Simulation summary

Within r²SCAN+rVV10, GaIn4N4Sb (space group R3m) (cell parameters taken from In4AlN4Sb) is found to have a density of states within about 0.2 eV of the Fermi level of 0.124 states/eV per atom.
Within PBEsol, argyrodite Li6PO5Br is found to have a volume of 10.9 Å³/atom.